Si(001)-2x1:H, reaction GeCl4(g) + H* → GeCl3* + HCl(g) (exchange with a surface group; the two bonds swap partners) at a surface Si atom, 2.36 nm² cell by r2SCAN+rVV10 (remark: not checked against measurements) → activation energy from the adsorbed state 1.64 eV, saddle-point energy relative to the separated reactants 1.32 eV, reverse activation barrier measured from the adsorbed final state 1.75 eV, overall energy barrier including desorption (largest rise from any state to a later one) 1.64 eV
α-cristobalite SiO2(101) with a single-silanol density of 4.9 nm⁻², reaction O-AlMe(OiPr)* + NH2 → O-Al(OiPr)(CH2)* + NH3 (hydrogen abstraction by a radical; following O-H* + AlMe2(OiPr) → O-AlMe(OiPr)* + CH4; the grafted Al is bonded to one O and one OH of the surface), 1.63 nm² cell by r2SCAN+rVV10 (remark: not checked against measurements; a lower path may exist; depends by tenths of an eV on whether the radical is hydrogen-bonded; depends on whether the radical takes a hydrogen bond) → activation energy from the adsorbed state 0.20 eV, relative energy of the TS (separated reactants = 0) 0.12 eV, E(TS) − E(adsorbed products) 1.18 eV, overall energy barrier including desorption (largest rise from any state to a subsequent one) 0.71 eV
monoclinic HfO2(001) ALD starting surface with 7.6 bridging hydroxyls (OH) per nm², reaction O-H* + AlMe2Cl → O-AlMeCl* + CH4 (first ligand exchange), 1.06 nm² cell by HSE06-D3(BJ)//r2SCAN+rVV10 (remark: r2SCAN+rVV10 missed its lab check on barriers) → activation energy from the adsorbed state 0.48 eV, saddle-point energy relative to the separated reactants -1.92 eV, reverse activation barrier measured from the adsorbed final state 2.32 eV
mono-Cl-terminated Ge(111), one Cl per top-layer Ge, etch step (*Ge)GeCl3 → *GeCl + GeCl2(g) (GeCl2 leaving; once the site has reacted with 2 HCl), 1.25 nm² cell by rev-vdW-DF2//r2SCAN+rVV10 (remark: r2SCAN+rVV10 missed its lab check on barriers; includes the strain of a crowded layer; its electronic state is in doubt) → activation energy 0.11 eV, reverse reaction barrier with the products still adsorbed 0.67 eV, overall barrier including desorption (largest rise from any state to a later one) 0.32 eV
Cl-terminated Si(001)-(2×1) with one subsurface Ge atom directly below the reaction site, reaction GeH4(g) + Cl* → H* + GeH3Cl(g) (exchange with a surface group; the two bonds swap partners) at a surface Si atom, 2.36 nm² cell by rev-vdW-DF2//r2SCAN+rVV10 (remark: not checked against measurements) → activation energy from the adsorbed state 1.52 eV, saddle-point energy relative to the separated reactants 1.41 eV, reverse activation barrier measured from the adsorbed final state 1.13 eV, overall energy barrier including desorption (largest rise from any state to a later one) 1.52 eV
4H-SiC(0001), with one OH on each top Si atom, etch step (*C)3Si(OH) + HBr(g) → (*C)3SiBr + H2O(g) (HBr replacing OH), 0.98 nm² cell by rev-vdW-DF2//r2SCAN+rVV10 (remark: r2SCAN+rVV10 missed its lab check on barriers; a higher saddle may lie on the way; on the hexagonally stacked one of this polytype's two terraces; the saddle covers only a later part of the step; the saddle may be that of another motion) → activation energy from the adsorbed state 2.41 eV, relative TS energy (separated reactants = 0) 2.12 eV, overall energy barrier (largest increase from any state to a subsequent one, including desorption) 2.41 eV
amorphous Si3N4 with 4.3 NH2 and 4.3 NH per nm², reaction NH2* + OctPO3H2 → C8H18O3P* + NH3 (OctPO3H2 = octylphosphonic acid), 2.33 nm² cell by optB88-vdW//r2SCAN+rVV10 (remark: r2SCAN+rVV10 missed its lab check on barriers; its edge-sharing tetrahedra may be unusually reactive; one patch of a glass that a learned potential made; the slab has a lower form) → activation barrier from the adsorbed state 0.59 eV, ETS − E(separated reactants) -1.43 eV
wurtzite CoO(0001) with 5.7 bridging OH per nm² (a model of native cobalt oxide), reaction O-H* + hexyne → O-(hexyne·H)* (hexyne = 3-hexyne), 1.40 nm² cell by r2SCAN+rVV10 (remark: this method missed its lab check on barriers; a lower path may exist) → activation barrier from the adsorbed state 1.15 eV, ETS − E(separated reactants) 0.40 eV